First-principles data

r²SCAN+rVV10 run on trigonal Au₂BaSb₂Sc (P3̄m1) finished: electric field gradient V_zz at Ba = -1.74 ×10²¹ V/m², asymmetry parameter of the electric field gradient at Ba = 0.00, magnitude of the Ba quadrupole coupling constant = 9.91 MHz, highest Ba NQR frequency = 4.96 MHz, electric field gradient V_zz at Sc = 1.26 ×10²¹ V/m², asymmetry parameter of the electric field gradient at Sc = 0.00
r2SCAN run on orthorhombic AgBi₃O₆ (Cmc2₁) finished: solar absorptance of an opaque sample = 75 %, T_vis of a 10 nm film = 77 %, spectral width of the indefinite-permittivity range = 0.15 eV, absorptive part ε_2 of the interband dielectric function averaged from 800 to 2500 nm = 9.3